[r2SCAN with a full core hole] amorphous-phase InGaZnO4, O atom (of a hydroxyl; neighbours Zn at 2.02 Å (which has 5 O), Zn at 2.08 Å (4 O), In at 2.39 Å (6 O); H at 0.979 Å; 0.98 Å from the defect) at interstitial H (charge +1; as a hydroxyl; nearest metals Zn at 2.4 Å, Zn at 2.5 Å, Zn at 2.5 Å, In at 2.7 Å and Ga at 2.9 Å) (remark: such values missed their lab check; a learned potential made the glass): ΔE_onset (O K-edge XAS, relative to the same atom without the defect) = 1.92 eV, defect-induced shift of the same atom's O K-edge absorption centroid = 0.82 eV